Simulation summary

Task: estimate the r2SCAN+rVV10 result for monoclinic C10H18N2NiO8 in P2_1/c.
Answer: electron DOS effective mass 7.2 mₑ, conduction-band effective DOS at room temperature 4.9e+20 cm⁻³, splitting between the lowest CB and the next like-spin CB 0.00 eV, separation between the spin-up and spin-down conduction band minima 0.30 eV, m_h* 2.0 mₑ and density-of-states mass m_d* for holes 2.4 mₑ

Q: What does r2SCAN+rVV10 give for tetragonal rubidium hexabromotellurate?
A: The electron DOS effective mass is 1.2 mₑ, the conduction-band effective DOS at room temperature is 3.3e+19 cm⁻³, the energy offset of the second conduction band from the first is 0.94 eV, the m_h* is 1.7 mₑ, the density-of-states mass m_d* for holes is 4.8 mₑ and the valence-band effective DOS at room temperature is 2.6e+20 cm⁻³.

Q: What does r2SCAN+rVV10 give for K3Mg2PaSe6 in C2/m?
A: The electron DOS effective mass is 26 mₑ, the conduction-band effective DOS at room temperature is 3.4e+21 cm⁻³, the energy offset of the second conduction band from the first is 0.16 eV, the m_h* is 1.3 mₑ, the density-of-states mass m_d* for holes is 2.8 mₑ and the valence-band effective DOS at room temperature is 1.2e+20 cm⁻³.

Q: What does r2SCAN+rVV10 give for C7H6BNO2 in P21/c?
A: The electron DOS effective mass is 3.8 mₑ, the conduction-band effective DOS at room temperature is 1.9e+20 cm⁻³, the energy offset of the second conduction band from the first is 0.00 eV, the m_h* is 2.5 mₑ, the density-of-states mass m_d* for holes is 6.1 mₑ and the valence-band effective DOS at room temperature is 3.8e+20 cm⁻³.

Task: estimate the r²SCAN result for tetragonal K2BaRhO4 in I-4m2.
Answer: electron DOS effective mass 6.2 mₑ, conduction-band effective DOS at room temperature 3.9e+20 cm⁻³, splitting between the lowest CB and the next like-spin CB 0.00 eV, m_h* 5.0 mₑ, density-of-states mass m_d* for holes 4.1 mₑ and valence-band effective DOS at room temperature 2.1e+20 cm⁻³

Task: estimate the r²SCAN result for orthorhombic calcium magnesium orthosilicate in Pnma.
Answer: electron DOS effective mass 0.44 mₑ, conduction-band effective DOS at room temperature 7.2e+18 cm⁻³, energy offset of the second conduction band from the first 1.40 eV, m_h* 3.0 mₑ, density-of-states mass m_d* for holes 5.0 mₑ and valence-band effective DOS at room temperature 2.8e+20 cm⁻³

Q: What does r²SCAN give for triclinic LiCu2PdCl6 in P1?
A: The electron DOS effective mass is 3.4 mₑ, the conduction-band effective DOS at room temperature is 1.6e+20 cm⁻³, the splitting between the lowest CB and the next like-spin CB is 0.79 eV, the separation between the spin-up and spin-down conduction band minima is 0.81 eV, the m_h* is 7.4 mₑ and the density-of-states mass m_d* for holes is 7.7 mₑ.

Q: What does r²SCAN give for monoclinic Rb3Sr(PO4)2 in C2/m?
A: The electron DOS effective mass is 2.1 mₑ, the conduction-band effective DOS at room temperature is 7.5e+19 cm⁻³, the m_h* is 7.4 mₑ, the density-of-states mass m_d* for holes is 9.8 mₑ, the valence-band effective DOS at room temperature is 7.6e+20 cm⁻³ and the splitting between the top valence band and the next same-spin band is 0.02 eV.